compound, space group, case, theory, remark, result
Cu1 Ir4 P3 Y2, P-4m2, "neutral Cu vacancy, 40-atom cell", HSE06, -, average DOS within approximately ±0.4 eV of the Fermi level 0.226 states/eV per atom
Ba1 Cu2 Si1, Pmmn, "neutral Cu self-interstitial, 32-atom cell", LDA, -, average DOS within approximately ±0.4 eV of the Fermi level 0.440 states/eV per atom
B1 Ga1 Ru2, P2₁/m, -, r2SCAN, -, average DOS within approximately ±0.4 eV of the Fermi level 0.388 states/eV per atom
ordered InP₀.₈₇₅As₀.₁₂₅, Amm2, "neutral antisite As on the In sublattice (site 1 of 6), 32-atom cell, from the pure elements", SevenNet-l3i5+D3(BJ) (machine-learned potential), -, formation energy E_f 1.3 eV
Mg2Zn3Se4Te, R3m, "(11-20) surface, 8.2 Å film", HSEsol+SOC, -, computed minimum vertical band gap 2.756 eV
Ba2Cu2O3, -, "(100) film, about 13 Å thick (on the ordered crystal's own axes)", HISS, -, computed bandgap energy 3.8 eV
Mg2VI6, C2/m, -, HSE12, -, m_e* 0.56 m₀
Cu2HgSiSTe3, Cm, "Bi substituting for Hg, 1 in 4", r²SCAN+SOC, doubtful: it includes the strain energy of another functional's geometry, substitutional energy 1.0 eV
TaPt2S2Se4, Cm, "sheet, 2 layers", r²SCAN+D3(BJ), -, mean nearest-neighbour (NN) spacing 2.454 angstrom; thickness excluding van der Waals radii 9.055 angstrom; avg. interlayer spacing 5.685 angstrom
ZrSnSe4, Pmn21, "sheet, 2 layers", rVV10, -, cleaving energy 0.4 J/m^2
Au2 Cr1 Pd1, P4/mmm, -, HSE06, -, total magnetic moment per atom 1.1 μB/atom
Ga2BN3, Imm2, "(100) surface, 5.9 Å film", HSE06, -, ionization energy 6.1 eV